First-principles data

HSE06 run on substitutional Sb at a Si dangling-bond site with two C and one N back bonds near the nitrided SiO2/4H-SiC(11-20) interface, 4H-SiC side, 0.7 Å from interface no. 1 (remark: one site in one model; shallow levels aren't counted) finished: stable charge state across the 4H-SiC band gap = 0.00 e